crystal; case; theory; remark; result
surface dissociation step AlH(CH3)2* + * → Al(CH3)2* + H* on Al/Ru-terminated RuAl(110); -; rev-vdW-DF2; "this method missed its lab check; it probably has a faster way to split"; "activation energy from the adsorbed reactant 0.30 eV; transition-state level on the energy profile, with the gas-phase reactant as zero -2.51 eV"
reaction Rh(EtCp)(CO)2* → Rh(EtCp)(CO)* + CO* on Rh(111) precovered with 7.6 CO per nm²; A = 1.57 nm²; r2SCAN+rVV10//rev-vdW-DF2; "the same calculation in rev-vdW-DF2 missed its lab check on clean surfaces' barriers; the slab's lower magnetic state isn't used"; "activation energy from the adsorbed reactant 0.03 eV; transition-state energy relative to that on the clean surface, both referenced to the gas phase 0.35 eV"
loss of one H atom from adsorbed CH2CHC to the Ir(100) surface, leaving CHCHC* and H*; -; r2SCAN+rVV10//rev-vdW-DF2; the same calculation in rev-vdW-DF2 missed its lab check; activation energy from the adsorbed reactant 0.51 eV
reaction Hf(CH3O)(MeCp)2(NH2)* → Hf(CH3O)(MeCp)2(NH)* + H* on Hf/N-terminated HfN(100); -; r2SCAN+rVV10//rev-vdW-DF2; the same calculation in rev-vdW-DF2 missed its lab check; activation energy from the adsorbed reactant 1.32 eV
elementary step NH3* ⟶ NH2* + H* on a Ru(10-15) surface precovered with 4-isopropyltoluene at 0.6 nm⁻²; 1.69 nm² cell, cymene: p-cymene; RPBE//rev-vdW-DF2; "the barrier may be too high, as the path starts above the reactants' lowest state; the search may have missed a lower arrangement of the layer"; "activation energy from the adsorbed reactant 0.94 eV; ETS − E(separately adsorbed products) 1.51 eV"
CH3CH(CH3)NCHCNCH(CH3)CH3 loss from surface-bound Co(CH3CH(CH3)NCHCNCH(CH3)CH3), with both fragments remaining adsorbed, on Co/Si-terminated CoSi2(110); -; rev-vdW-DF2; "this method missed its lab check; an earlier saddle may be higher"; activation energy from the adsorbed reactant 0.23 eV
reaction CH3* → CH2* + H* on Si-terminated tetragonal MoSi2(112) precovered with 6.5 CH3 per nm²; A = 1.24 nm²; r2SCAN+rVV10//rev-vdW-DF2; "the same calculation in rev-vdW-DF2 missed its lab check on clean surfaces' barriers; the surface itself rearranges; the layer rearranges into a higher form than its reference, and a lower one may exist; the layer has a lower arrangement that the search missed; may include a further rebuilding of the surface"; activation energy from the adsorbed reactant 0.29 eV
surface reaction MoCl5_ads → MoCl4_ads + Cl_ads on Mo(321) with 5.4 × 10¹⁴ cm⁻² of preadsorbed Si; A = 1.11 nm²; optB88-vdW//rev-vdW-DF2; "the same calculation in rev-vdW-DF2 missed its lab check on clean surfaces' barriers; an adsorbed state may be short-lived; it may split as it lands"; activation energy from the adsorbed reactant 0.04 eV
reaction Cu(Me-amd)* → Cu* + Me-amd* on Al-terminated θ-CuAl2(001) precovered with 15.7 Al per nm²; 1.46 nm² cell, Me-amd: N,N'-dimethylacetamidinate; rev-vdW-DF2; "this method missed its lab check on clean surfaces' barriers; the surface itself rearranges; an adsorbed state may be short-lived"; activation energy from the adsorbed reactant 0.42 eV
the reaction Al(Cp)* → Al* + (Cp)* on Al/Cu-terminated η2-CuAl(001) (axes b < c < a); -; optB88-vdW//rev-vdW-DF2; "the same calculation in rev-vdW-DF2 missed its lab check; only an estimate, as no saddle converged"; "activation energy from the adsorbed reactant 0.02 eV; transition-state level on the energy profile, with the gas-phase reactant as zero -1.32 eV"
Rh(CH2CHCH2)(CO)2* → Rh(CH2CHCH2)(CO)* + CO* on the Al/Rh-terminated RhAl(110) surface with 15.8 preadsorbed Al atoms/nm²; A = 1.01 nm²; rev-vdW-DF2; "this method missed its lab check on clean surfaces' barriers; the surface itself rearranges"; "activation energy from the adsorbed reactant 0.54 eV; transition-state level on the energy profile, with the gas-phase reactant as zero -1.48 eV"
reaction AlH2(EtCp)* → AlH(EtCp)* + H* on Al-terminated Ni2Al3(10-11); -; optB88-vdW//rev-vdW-DF2; "the same calculation in rev-vdW-DF2 missed its lab check; an adsorbate's ring lies on the surface, and has nearly left its metal"; activation energy from the adsorbed reactant 0.35 eV